First-principles data

| compound | symmetry | system | theory | remark | result |
|---|---|---|---|---|---|
| CoNiB | #69 | (100) plane strained biaxially by -1.2% | PBEsol | - | d_max from Ni to its first coordination shell 2.656 Å; perpendicular strain ε_⊥ along the (100) normal 1.054 % |
| TiSi4C5 | #160 | P = 2 GPa | LDA | - | a-axis lattice constant 3.088 Å; lattice parameter c 38.36 Å; calculated density 3.464 g/cm^3; mean nearest-neighbour distance 1.884 Å; distance from titanium to the closest atom in its first coordination shell 1.958 Å; d_max from Ti to its first coordination shell 2.043 Å |
| CsKZnSe2 | P-4m2 | - | PBEsol | - | formation energy from the elements -0.55 eV atom⁻¹ |
| Fe3NiO | #221 | using the Fe3NiN cell parameters | PBEsol | - | maximum local spin moment 2.168 μ_B |
| indium oxide | #164 | using the Y2O3 cell parameters | r2SCAN | - | mean nearest-neighbour distance 2.260 Å; average distance from the In site to its 7 nearest neighbors 2.375 Å |
| ordered Ta0.5Nb0.5P | #187 | - | PBE | - | calculated density 8.609 g/cm^3; mean nearest-neighbour distance 2.542 Å; a-axis lattice constant 3.398 Å; lattice parameter c 6.479 Å; average distance from the P site to its 6 nearest neighbors 2.544 Å |
| ScSbSe3 | #71 | P = 4 GPa | PBE | - | electronic DOS in a window of about ±0.2 eV centered on the Fermi energy 0.463 states/eV per atom |
| WReS4 | - | sheet, both in-plane lattice constants changed by +2% | PBEsol | - | workfunction 4.35 eV |
| In2GaSe3 | - | sheet, uniaxially strained by -1% along a shortest lattice vector | PBEsol | - | a-axis lattice constant 3.870 Å; cell parameter along the b axis 20.41 Å; mean nearest-neighbour distance 2.547 Å; geometric thickness (center to center of the outermost atoms) 5.535 Å; distance from gallium to the closest atom in its first coordination shell 2.456 Å; d_max from Ga to its first coordination shell 2.485 Å |
| ordered Sc0.5Al0.5N | #166 | - | PET-OMAD-S+D3(BJ) (machine-learned potential) | - | cell volume per atom 9.5 Å³/atom |
| SnSiC2 | P3m1 | - | RPBE+D3 | - | effective mass of electrons 0.45 m_e |
| AlB5N6 | Amm2 | - | PBE0@PBE | - | computed band gap E_g 5.41 eV |
| HfZr2NbO8 | C222 | - | SevenNet-0 (machine-learned potential) | - | arithmetic mean of the Voigt and Reuss shear moduli 24.05 GPa; Young's modulus (Voigt–Reuss–Hill average) 68.59 GPa; Poisson's ratio (Voigt–Reuss–Hill average) 0.426; polycrystalline longitudinal sound velocity 5.785 km/s; shear sound speed (polycrystalline) 2.077 km/s; Debye temperature from elastic wave velocities 288.5 K |
| Ga5AlP6 | #21 | - | PET-OMat-S (machine-learned potential) | - | formation energy from the elements -0.46 eV atom⁻¹ |
| Y2Al3BN6 | #156 | - | PBEsol | - | computed band gap E_g 1.89 eV |
| Ti2Pt2GeSi | #115 | (001) plane strained biaxially by +0.75% | PBEsol | without LO-TO splitting | maximum zone-center phonon frequency (no LO-TO splitting) 342 cm-1 |
| Cu3Co2Ni3 | #115 | - | EAM (force field) | without LO-TO splitting | maximum zone-center phonon frequency (no LO-TO splitting) 306 cm-1 |
| ordered GaSe0.5S0.5 | - | sheet, both in-plane lattice constants changed by +3% | PET-OMAD-S (machine-learned potential) | - | lowest optical phonon frequency at Γ (imaginary shown as negative) 58.96 cm-1 |
| PtNiTe2 | #160 | - | PBE+D3(BJ) | - | formation energy from the elements -0.24 eV atom⁻¹ |
| yttrium disilicate | #11 | - | SevenNet-0 (machine-learned potential) | - | ΔE relative to C2/m 3.30 meV per atom |
| RuCoNiSi6 | #156 | - | PBE | - | a-axis lattice constant 3.860 Å; lattice parameter c 9.606 Å; calculated density 5.187 g/cm^3; mean nearest-neighbour distance 2.338 Å |
| ordered W0.5Mo0.5Te2 | #187 | - | WC | doubtful | orientationally averaged effective hole mass (harmonic average) 1.385 m_e |
| HgZn5Te6 | #8 | - | PET-MAD-S 1.6+D3(BJ) (machine-learned potential) | - | cell volume per atom 29.0 Å³/atom |
| NbCrN2 | P3m1 | - | PBE | - | cell volume per atom 12.0 Å³/atom |
| GeBeSeTe | #187 | - | rev-vdW-DF2 | - | formation energy from the elements -0.14 eV atom⁻¹ |
| ordered Mg0.5Cd0.5Te | #156 | - | LDA | - | cell volume per atom 32.8 Å³/atom |
| RbLuSe2 | #166 | -3% uniaxial strain parallel to [0001] | SevenNet-0+D3(BJ) (machine-learned potential) | - | strain energy E_s 4.867 meV per atom; σ_uniaxial (tensile > 0) -1.735 GPa |
| Cs6CuZnCl10 | I-42m | - | PET-OMat-S (machine-learned potential) | - | cell volume per atom 36.5 Å³/atom |
| strontium cerate | #156 | (0001) plane strained biaxially by +0.8% | r2SCAN | - | computed band gap E_g 2.14 eV |
| In2GaAs3 | #119 | - | r2SCAN | - | computed direct band gap 0.234 eV |
| Cd5HgS6 | #156 | shear strain of +3.38% between the [0001] and [11-20] directions | PBEsol | - | effective mass of electrons 0.09 m_e |
| PbCaSb4O12 | #162 | +1% uniaxial strain parallel to [1-100] | PBEsol | - | cell volume per atom 14.0 Å³/atom |